When a C atom (in a molecule with no bond to the surface; bonded to 3 H and S) of intact adsorbed MeSO3H on amorphous HfO2 with 6.7 OH groups/nm² (coverage 0.84 per nm²) is calculated with HSE06 ΔSCF on r²SCAN+rVV10 geometries (remark: not checked against measurements; one small patch, and a learned potential made the glass; at best metastable, as a reacted form is lower), the chemical shift ΔE_b of the C 1s core level relative to C with 3 H and one S as bonded neighbours in an isolated CH3SO3H molecule is -1.80 eV.

When an O atom (bonded to 2 Ga and 1 Zn at 1.81 to 1.97 Å) in non-crystalline Ga-Zn oxide of metal composition Ga:Zn = 5:1 (defect-free, quenched sample 8) is calculated with r²SCAN with semicore states (remark: such values missed their lab check; a learned potential made the glass), the electric quadrupole coupling constant C_Q of the O-17 nucleus is 5.63 MHz.

When interstitial H diffusion along the (131) twin boundary in C54-type TiSi2 (with a the shortest axis and c the longest) is calculated with RPBE (remark: not checked against measurements), the segregation energy referenced to the identical defect in bulk TiSi2 (negative values favor segregation) is -0.28 eV.

We ran optB88-vdW//rev-vdW-DF2 on dissociation of adsorbed N2H4 into 2 NH2* on Rh(111) precovered with 1.9 EtCp nm⁻² (1.57 nm² cell) (remark: the same calculation in rev-vdW-DF2 missed its lab check on clean surfaces' barriers; the clean surface's cell may differ in width) and found that its coverage-induced shift of the transition-state energy from its clean-surface value, both relative to the gas phase is 0.46 eV.

We ran r2SCAN on Hf dissolved in TiSi (#62) (rich limits set by the pure elements or spontaneous vacancies, ignoring other compounds) (remark: this method missed its lab check) and found that its equilibrium E_a for Ti-vacancy-assisted diffusion from the ground-state site, Ti-rich is 6.88 eV and its equilibrium activation energy Q for diffusion via Ti vacancies in the Si-rich limit, measured from its lowest-energy site is 5.27 eV.

When interstitial Na in MgZn3Se4 (P-43m) (an ordered alloy) is calculated with r²SCAN with HSE06 band edges (remark: a lower state may be missing), the maximum stable charge state, q_max is 1 e and the lowest thermodynamically stable charge state is 0.00 e.

When the gas-phase reaction AlMeCl2 → AlCl2 + Me is calculated with a collision-limit estimate on ωB97M-V//PBE0-D3(BJ) (remark: not checked against measurements), the common logarithm of an upper bound on the high-pressure-limit rate constant in s⁻¹ at 200 °C is -22.1, the common logarithm of an upper bound on the high-pressure-limit rate constant in s⁻¹ at 300 °C is -15.2 and the common logarithm of an upper bound on the high-pressure-limit rate constant in s⁻¹ at 400 °C is -10.3.

We ran PBEsol on a single cobalt adatom on Ta(110) whose surface layer is a quarter Pb (remark: not checked against measurements; the adatom is metastable, as it's lower once it enters or rearranges the surface; functionals disagree on its spin; the added element's arrangement is assumed) and found that its ΔE_hop, easy direction is 1.488 eV.

When the etch step *GaCl2 + *N + HF(g) + H2O(g) → *GaCl2-F + *N-H + H2O(g), where F is shared with Ga (HF splitting its H-F bond over GaCl2 and N, with H2O as the proton's relay) on GaN(0001):Cl (3 Cl per 4 top Ga) (1.05 nm² cell) is calculated with ωB97M-V//r²SCAN+rVV10 (remark: not checked against measurements; other bonds change too; the polar slab has an unscreened field; the product isn't quite the equation's), the reaction energy from the separated reactants to the separated products is 0.45 eV, the energy of reaction from the isolated reactants to the adsorbed products, without desorption is -0.53 eV and the ΔE_des of the gaseous product is 0.98 eV.

When near-interfacial O_i defect in an a-HfO2/a-InGaZnO4 stack (5.5 Å into the amorphous HfO2 from interface 2, bonded to 2 Hf + 1 O at charge +2, bonded to 3 Hf at charge -2) is calculated with HISS (remark: one site in one model; the defect moves or rebonds away from this site; not converged with the cell's size; its depth differs with its charge; the same calculation in HSE06 missed its lab check), the U_eff (q = -1) is -0.37 eV.

We ran PBEsol on rescaled r²SCAN geometries on a freestanding NW (wire axis ∥ [10-10], D = 0.48 nm) of Cu2Al3 (#164) (9 atoms per repeat, as Al5Cu4) (remark: this method missed its lab check on elements' work functions; partly reconstructed from the ideal cut) and found that its WF is 4.17 eV.

When the C-for-Si substitution at the coincidence interface of TiN(001) on tetragonal MoSi2(110) (one solute atom per 1.06 nm², matched at 6:12 surface cells, rotated by 1.7°, TiN strained by 2.7% and -3.8%) is calculated with PBEsol (remark: the same calculation in r2SCAN missed its lab check; an idealized interface, with no sites tried inside the TiN), the solute-induced change in the work of separation per solute atom in the Rice-Wang model, solute on the MoSi2 side after fracture (negative = embrittling) is 0.64 eV.

We ran r²SCAN on r²SCAN+rVV10 geometries on one NH3 molecule in borosilicate glass with four B to 15 Si (modelled as Si30B8O72) (at one cell's bottleneck, in a ring of 7 Si and 7 O atoms, centred 1.27 Å from the nearest atom of the undisturbed glass, closest contact H to O 1.86 Å) (remark: not checked against measurements; the glass is a bond-switching model; a lower path may be missing) and found that its activation energy for permeation, from the gas phase to the top of the easiest path through the glass is 0.91 eV and its diffusion activation energy E_D (maximum along the most favourable pathway through the glass, measured from the most stable site) is 1.74 eV.

When the gas-phase dissociative ionization e⁻ + SbH(NEtMe)2 → SbH(NEtMe) + NEtMe⁺ (rearranged) + 2 e⁻ is calculated with B2GP-PLYP-D3(BJ)//ωB97X-D3(BJ) (remark: not checked against measurements), the thermodynamic threshold (T = 0 K) is 7.33 eV.

We ran rev-vdW-DF2 on an ordered monolayer of the phosphonic acid C6H7O3P (R-PO(OH)2 → RPO3H* + H*, R = phenyl, H* on a surface anion) on clean wurtzite ZnO(10-10) slab (2.39 molecules per nm², 2 per cell) (remark: this kind of calculation missed its lab check; protons moved, so the layer isn't quite the equation's product) and found that its ML thickness (top atom of uncoated substrate to top atom of film, leaving out H) is 5.8 Å.

We ran rev-vdW-DF2 on Mo(111) with adsorbed MoO2I (remark: this method missed its lab check; a pose with a barely broken bond is lower; some starts fell apart, so it may be short-lived) and found that its ΔE_ads (negative for stable adsorption) is -7.10 eV and its energy of formation from Mo(s), HI(g), H2O(g) and H2(g) is -5.35 eV.